Simulation summary

## TaIrCoAl in R3m
AM05 results
magnetic moment per atom: 0.00 μB per atom

## Ba2ZrMnO6 in Fm-3m
SCAN results
remark: not the ground state
magnetic moment per atom: 0.30 μB per atom

## Hf3VCN3 in Pmmm
r2SCAN meta-GGA results
remark: doubtful
magnetic moment per atom: 0.29 μB per atom

## ScMnRh2 in P4/mmm
optB86b-vdW results
magnetic moment per atom: 1.08 μB per atom

## Sr3Cr2O6 in I4/mmm
r2SCAN+rVV10 results
magnetic moment per atom: 0.55 μB per atom

## Sc2MnOs2Sn in P-3m1
DFT (PBEsol) results
magnetic moment per atom: 0.48 μB per atom

## ordered VOI0.5Br1.5 in P1
HISS results
magnetic moment per atom: 0.25 μB per atom

## 1T-VSe2 in P-3m1, -1% strain applied along the [0001] axis
rVV10 results
magnetic moment per atom: 0.26 μB per atom